According to DFT-HSE06, the (11-20) facet of Al2GdSi2 (space group P-3m1, trigonal) (8.3-Å-thick slab) has a calculated Eg of 0.00 eV.

According to r2SCAN+D3(BJ)-ATM, a substitutional Sc impurity at the Cd site (ScCd) in chalcopyrite cadmium silicon arsenide (1 out of 8) (remark: doubtful: the moment doesn't fit the electron count, so bands are partly filled on this k-mesh) has a calculated largest spacing between adjacent energy levels near the Fermi level of 1.210 eV and a calculated occupied-unoccupied gap of 0.000 eV. Experiment gives undoped CdSiAs2 (I-42d) a band gap of 1.6 eV.

According to r2SCAN+SOC, the (100) facet of AsCuHfSi (space group P4/nmm, tetragonal) (7.2-Å-thick slab) has a surface energy σ of 1.76 J/m^2.

At the r2SCAN0 level, 4H-Ge (space group P63/mmc) shows a calculated largest spacing between adjacent energy levels near the Fermi level of 1.502 eV and a calculated occupied-unoccupied gap of 1.502 eV.

According to EV93, O12SeW3 (space group R-3, rhombohedral) (remark: doubtful) has a me* of 0.62 m_e.

According to PET-MAD-S 1.6+D3(BJ) (machine-learned potential), GaInSe2Te2 (space group P1, triclinic) has a mean atomic volume of 28.8 Å^3/atom.

At the EAM (force field) level, the (100) facet of Ag4Al5 (space group I4/mmm, tetragonal) (8.6-Å-thick slab) shows a surface energy σ of 1.11 J/m^2.

According to PET-OMat-S (machine-learned potential), the (11-20) facet of BaGeIn (space group P3m1, trigonal) (9.1-Å-thick slab) has a surface energy σ of 0.48 J/m^2.

At the TM level, a substitutional O impurity at the N site (ON) (site 3 of 3) in CNNbTa (space group P3m1, trigonal) (1 out of 12) (remark: doubtful: it includes the strain energy of another functional's geometry) shows a ΔE_sub of -1.17 eV.

At the DFT-HSE06 level, Si substituting for As in rock-salt InAs (space group Fm-3m) (6.25% Si) shows a DOS near EF (about ±0.4 eV) of 0.463 states/eV per atom.

At the HSE12s level, the (11-20) surface of BaSrNCl (space group R3m) (3.9 Å film) shows an electron affinity (EA) of 1.24 eV.

According to optB88-vdW, the (001) facet of C4Hf5N (space group I4/m, tetragonal) (9.2-Å-thick slab) has a vacuum work function of 3.86 eV.

At the DFT-PBEsol level, a neutral O interstitial in YFe4Ni8 (space group C2/m) (26-atom cell) (remark: doubtful: it relaxed to a cell whose proportions differ from the given one's by over 8%) shows a DOS near EF (about ±0.4 eV) of 1.052 states/eV per atom, a spin polarisation near the Fermi level of -40.16 %, a total spin moment per cell of 26.7 μ_B and a largest on-site spin moment of 2.389 μ_B.

At the DFT-r2SCAN level, the (11-20) facet of Br6Hg2NaRb (space group R-3, rhombohedral) (10.7-Å-thick slab) shows an ionization potential (IP) of 7.03 eV.

According to DFT (LDA), CrB-type strontium monogermanide has a DOS near EF (about ±0.4 eV) of 0.390 states/eV per atom.

According to r2SCAN+SOC, a substitutional Hf impurity at the Sb site (HfSb) in famatinite-type Cu3SbSe4 (1 out of 4) (remark: doubtful: it includes the strain energy of another functional's geometry) has a ΔE_sub of -3.02 eV.

According to DFT-PBEsol, the (001) facet of Ga2LaPt (space group Cmcm, orthorhombic) (8.6-Å-thick slab) has a surface energy σ of 1.32 J/m^2.

According to DFT-PBEsol, the (010) surface of Sr2ZrSnO6 (space group P21/c) (11.5 Å film) has an electron affinity (EA) of 3.27 eV.

At the SCAN+rVV10 level, the (100) facet of AgCaCuSi2 (space group I-4m2, tetragonal) (8.2-Å-thick slab) (remark: doubtful: it includes the strain energy of another functional's geometry) shows a surface energy σ of 1.31 J/m^2.

According to PBEsol+SOC, the (110) facet of PuRu (space group Pm-3m, cubic) (9.4-Å-thick slab) (remark: doubtful) has a vacuum work function of 3.27 eV.

At the DFT-HSE06 level, Cd substituting for In (site 1 of 2) in Y9In3O2 (space group P-3m1) (1 in 6) shows a DOS near EF (about ±0.4 eV) of 0.690 states/eV per atom.

At the DFT-r2SCAN level, the (100) facet of CoFeMn2 (space group I-4m2, tetragonal) (3.5-Å-thick slab) shows a DOS near EF (about ±0.2 eV) of 0.757 states/eV per atom, a spin polarisation near the Fermi level of -50.53 % and a largest on-site spin moment of 4.011 μ_B.

At the TM level, the (11-20) facet of C2SbSc4Te (space group P-6m2, hexagonal) (5.2-Å-thick slab) shows a vacuum work function of 3.83 eV.

According to PBE0-1/3, BaK2Mo2O8 (space group R-3m, rhombohedral) has a calculated largest spacing between adjacent energy levels near the Fermi level of 7.500 eV and a calculated occupied-unoccupied gap of 7.500 eV.